{"compound": "solid Ru(C5Me5)(C10H11) (C10H11 has SMILES [CH2-]C(C)=Cc1ccccc1)", "system": "molecular crystal, space group P21/c, 4 formula units per primitive cell", "method": "r²SCAN+rVV10//rev-vdW-DF2", "remark": "the same calculation in rev-vdW-DF2 missed its lab check on differences between like compounds", "electronic sublimation energy (no vibrational corrections) [kJ mol⁻¹]": 125.4, "ΔH_sub(298 K) estimated as ΔE_static − 2RT [kJ mol⁻¹]": 120.5}
{"compound": "SrSnO3 (defect pyrochlore)", "system": "stress-free", "method": "LDA", "remark": "not checked against measurements; the defect-pyrochlore cell's phonons weren't tested", "energy above the perovskite phase [meV per formula unit]": 1335.1}